First-principles data

At the optB88-vdW level, the Bi_Hg defect in orthorhombic HgO (sublattice concentration 1/16) (remark: doubtful: it includes the strain energy of another functional's geometry) shows a substitution energy E_sub of -0.9 eV.
At the PBEsol level, CePtZn(001) surface (space group Pnma) (film 7.9 angstroms in thickness) shows a density of states within about 0.2 eV of the Fermi energy of 2.750 states/eV per atom, a spin polarisation of the electronic states near the Fermi level of 67.30 % and a highest spin moment of any atom of 0.841 μB.
At the r2SCAN level, BaHfAs2 (space group C2/m) shows an a-axis length of 7.067 Å, a b lattice parameter of 4.081 Å, a unit-cell edge length c of 7.748 Å, a calculated density of 7.266 g/cm^3, a mean nearest-neighbour distance of 2.888 Å and an average nearest-neighbor distance around As (CN = 3) of 2.769 Å.
At the PET-OMAD-S (machine-learned potential) level, the Ar_i⁰ defect in Au7Ag2 (space group P-31m) (27-atom supercell, Au-rich conditions) shows an E_form of 8.5 eV.
According to PET-MAD-S 1.6 (machine-learned potential), the (110) surface of TiNb2Mo3 (space group P4/mmm) (9.0 Å film) has a surface energy σ of 2.6 J/m2.
According to LDA, the (001) surface of B20 NiSi (space group P213) (6.7 Å film) (remark: doubtful: it includes the strain energy of another functional's geometry) has a surface energy σ of 1.3 J/m2.
At the PBEsol level, the v_La⁰ defect (site 2 of 2) in La6P5S (space group C2/m) (simulation box of 36 atoms) shows a density of states within about 0.4 eV of the Fermi energy of 0.243 states/eV per atom.
At the PBEsol+DMFT level, the Ag_Ni defect in Hf2NiAsP (space group P6_3/mmc) (sublattice concentration 1/6) shows a largest long-lived d-shell local moment in the paramagnetic state of 0.028 μB and a largest unscreened (instantaneous) d-shell local moment of 0.968 μB.
At the PBEsol level, Ba3GeO (space group Pm-3m) shows a longitudinal wave speed cL in a polycrystal of 3.792 km/s, a transverse wave speed cT in a polycrystalline solid of 2.244 km/s and a θD from the mean sound velocity of 237.1 K.
At the r2SCAN+rVV10 level, the Fe_Zn⁰ defect in TiFe4Zn (space group F-43m) (relative to the pure elements, supercell of 24 atoms) (remark: doubtful) shows an E_form of -0.4 eV.
At the BLYP level, Ti4Fe2Ir4Pd2ZnGa3 (space group Fmm2) (remark: doubtful: it includes the strain energy of another functional's geometry) shows a mixing energy relative to Ti2FeIr2PdZn2 and Ti2FeIr2PdGa2 in the P-4m2 structure of -11.27 meV/atom.
According to LDA, the v_Te⁰ defect (site 3 of 3) in Sc5SbTe5 (space group P-1) (relative to the pure elements, supercell of 33 atoms) (remark: doubtful: it includes the strain energy of another functional's geometry) has an E_form of 4.1 eV.